First-principles data

| compound | symmetry | theory | remark | result |
|---|---|---|---|---|
| La2(CN2)NBr | Cmmm | r²SCAN | - | magnetic moment 0.00 μB/atom |
| tetragonal Ga1 Na1 Te2 | I4/mcm, no. 140 | r2SCAN+rVV10 | without LO-TO splitting | highest phonon wavenumber at q = 0 (without LO–TO splitting) 233 cm⁻¹ |
| tetragonal Ba3 Mo1 N2 O3 | I4cm, no. 108 | r2SCAN+rVV10 | - | calculated band gap 2.66 eV |
| tetragonal Ca1 Mg5 Sb4 | I-4m2, no. 119 | r2SCAN+rVV10 | - | cell volume per atom 28.6 Å3/atom |